Compound, System, Functional, Remark, Si 2p CLS vs. the average BE inside defect-free Si [eV], Initial-state part of ΔEB(Si 2p) w.r.t. the mean EB of interior sites in the Si with the defect absent [eV], Final-state shift ΔEFS(Si 2p) from the mean line inside defect-free Si [eV]
1.5% biaxially compressed SiO2/Si(001), Si atom (bonded to 4 Si at 2.32 to 2.34 Å; 2.8 Å from the defect's centre; 7.7 Å into the Si from the interface) at interstitial H (charge +1; 8.1 Å into the Si from the interface) in a stack, PBEsol ΔSCF on HSE06 geometries, atoms' shifts narrowly missed their lab check; one small model of the interface; the frozen core made Si's shifts 12% too large in test molecules, 0.28, 0.30, -0.02